Computed values

Nb$_{3}$Ge in P1, no. 1 | r2SCAN | magnetic moment per atom 0.0 Bohr magnetons per atom
CrAlBeO$_{4}$ in P4$_{1}$22, no. 91 | r2SCAN | largest atomic magnetic moment 2.33 Bohr magnetons | μ_0M_s 0.00 T | FM stabilisation energy against the most favourable competing order -124 meV per magnetic atom
Be$_{4}$CdTe$_{5}$ in Pmn2$_{1}$, no. 31 | r2SCAN+rVV10 | modulus of rigidity 33 GPa | Young modulus 82 GPa
AlGaN$_{2}$(201) slab in P$\bar{4}$m2, no. 115 | r2SCAN (remark: may be polar) | specific surface energy 2.4 J/m²
Ti4VCrC6 in P2/m | r2SCAN | formation energy -0.7 eV/atom
Sn$_{2}$Sc$_{6}$O in P$\bar{3}$m1, no. 164 | r2SCAN | formation energy -1.2 eV/atom
Bi$_{2}$Ca$_{5}$SrBaSiO$_{6}$ in Cmcm, no. 63 | r2SCAN | modulus of rigidity 33 GPa | Young modulus 82 GPa
Ni$_{7}$FeN in Pmma, no. 51 | r2SCAN (remark: the magnetic order is undecided) | largest atomic magnetic moment 3.15 Bohr magnetons | FM stabilisation energy against the most favourable competing order -1 meV per magnetic atom
Co2CuIn7 in I4/mmm | r2SCAN+rVV10 | compression modulus 79 GPa
Hf2Zr2TiC3N2 in P-6m2 | r2SCAN | density ρ 9.00 g/cm^3 | formation energy with respect to competing phases 111 meV atom⁻¹ | E$_{coh}$ 7.46 eV/atom | DOS(E$_{F}$) 0.24 per eV per atom
ScYBaO$_{4}$ in Pnma, no. 62 | r2SCAN | modulus of rigidity 68 GPa | Young modulus 175 GPa
Au$_{3}$Cu in Pm$\bar{3}$m, no. 221 | r2SCAN | formation energy 0.0 eV/atom [experiment: Au3Cu (phase not stated): formation enthalpy -16.1 kJ/mol (298 K)]